Simulation summary

According to HISS, the point defect Ir_Hf in monoclinic HfO2 (μ_tot(q = +1) = 0 μB, μ_tot(q = 0) = 1 μB) (remark: the spin is unsure; a lower electronic state was found; such values missed their lab check) has a PL band width W(0 K) for electron capture by the +1 state of 0.58 eV.
At the HISS level, the point defect N_Si in beta-Si3N4 (space group P6_3/m) (μ_tot(q = -2) = 1 μB, μ_tot(q = -3) = 0 μB) (remark: such values missed their lab check) shows a luminescence band width at 0 K for capture of a hole by the defect with charge -3 of 0.67 eV.
According to DFT-r2SCAN, the point defect Tc_i in c-Si (μ_tot(q = +1) = 0 μB, μ_tot(q = 0) = 1 μB) (remark: such values missed their lab check) has a PL band width W(0 K) for electron capture by the +1 state of 0.05 eV and a luminescence band width at 0 K for capture of a hole by the defect with charge 0 of 0.05 eV.
According to DFT-r2SCAN, the point defect Si_C in 4H-SiC (at the k site of C, total magnetic moment 1 μ_B for q = +1 and 0 μ_B for q = 0) (remark: such values missed their lab check) has a PL band width W(0 K) for electron capture by the +1 state of 0.38 eV.
According to DD-r2SCAN, Cd on Ga's site next to a vacancy of N in wurtzite GaN (space group P63mc) (net spin 1 μB at charge +1 and 0 μB at charge 0) (remark: one charge is never the lowest (negative U); such values missed their lab check) has a PL band width W(0 K) for electron capture by the +1 state of 0.40 eV.
According to DFT-r2SCAN, Ir on Si's site in α-quartz SiO2 (space group P3221) (net spin 0 μB at charge +1 and 1 μB at charge 0, in a metastable form at charge 0) (remark: such values missed their lab check) has a PL band width W(0 K) for electron capture by the +1 state of 0.57 eV and a luminescence band width at 0 K for capture of a hole by the defect with charge 0 of 0.55 eV.